crystal	case	theory	remark	¹¹⁵In nuclear quadrupole coupling constant (C_Q) [MHz]
amorphous In-Ga-Zn-O (In:Ga:Zn = 4:2:3)	In atom (bonded to 6 O at 2.13 to 2.53 Å), melt-quench model no. 3, without defects	HSE06 on r²SCAN geometries	such values missed their lab check, which had only other elements; a learned potential made the glass	-183
glassy InGaZnO4	In atom (bonded to 5 O; 3.21 Å from the defect) at interstitial H (charge +1; as a hydroxyl; nearest metals In at 2.4 Å, In at 2.7 Å, Zn at 2.8 Å, Ga at 2.8 Å and In at 2.9 Å)	LAK on r²SCAN geometries	such values missed their lab check, which had only other elements; a learned potential made the glass	-206